Calculated properties

r2SCAN run on Sc4PtAl (F-43m) finished: d ln μ/d ln V of the magnetic moment μ = 0.10, inverse volume compressibility = 84.5 GPa
r2SCAN run on ScHfZrCu (P4mm) finished: imaginary dielectric function ε_2 (interband only) at 0.5 eV = 60, imaginary dielectric function ε_2 (interband only) at 0.75 eV = 58, imaginary dielectric function ε_2 (interband only) at 1 eV = 44, imaginary dielectric function ε_2 (interband only) at 1.25 eV = 35, imaginary dielectric function ε_2 (interband only) at 1.5 eV = 26, imaginary dielectric function ε_2 (interband only) at 2 eV = 16
r2SCAN run on YMg2Ag2 (I4/mmm) finished: worst-axis ρ_0λ = 12.0 ×10⁻¹⁶ Ω m²
r²SCAN+rVV10 run on Sr4Bi2S (I4/mmm) finished: energy above the ground-state hull = 77 meV/atom, cohesive energy per atom = 3.71 eV atom⁻¹, calculated density = 5.07 g cm⁻³, DFT+SOC formation energy = -1.412 eV atom⁻¹
r2SCAN run on Mn2AlC (R3m) finished: Bader partial charge averaged over Mn sites = 0.47 e, Bader partial charge averaged over Al sites = 0.41 e, Bader partial charge averaged over C sites = -1.35 e
r²SCAN+rVV10 shifted to the HSE06 gap run on Sr5Si2As6 (Pbam) finished: n_∞ = 3.10, electronic dielectric constant = 9.59, refractive index at a wavelength of 589 nm = 3.34, birefringence in the long-wavelength limit = 0.061, birefringence value (Δn) at λ = 589 nm = 0.027, photon energy hν at the 1 per micron onset of direct absorption = 1.01 eV
r²SCAN+rVV10 run on CsGaCl3 (P-1) finished: electron occupation of the 5p subshell per cesium atom = 6.0, cesium 5p band centre (filled states only, valence band top at zero) = -6.76 eV, electron occupation of the 4s subshell per gallium atom = 1.0, gallium 4s band centre (filled states only, valence band top at zero) = -6.23 eV, electron occupation of the 4p subshell per gallium atom = 1.6, electron occupation of the 3p subshell per chlorine atom = 5.5
r²SCAN+rVV10 run on C22H36MnN6O12 (P-1) finished: conduction-band effective mass along the bc-plane normal = 2.8 m₀, electron effective mass along [010] = 5.1 m₀
r²SCAN shifted to the HSE06 gap run on TbErCu2O4 (P-3m1) finished: n_∞ = 2.06, electronic dielectric constant = 4.26, refractive index at a wavelength of 589 nm = 2.15, birefringence in the long-wavelength limit = 0.147, birefringence value (Δn) at λ = 589 nm = 0.189, Abbe coefficient = 17
r²SCAN+rVV10 run on BaPdCl4 (Pbcn) finished: nearest-neighbour bond length d(Pd–Cl) = 2.31 Å, nearest-neighbour bond length d(Ba–Cl) = 3.14 Å
r2SCAN run on Ti2MnRh3 (Cmmm) finished: real relative permittivity (n² − k²) at 633 nm = 7.6, Im(ε) at 633 nm = 24
r2SCAN run on Ba2SrMoO6 (P2_1/c) finished: E(VB) − E(VB−1) = 0.00 eV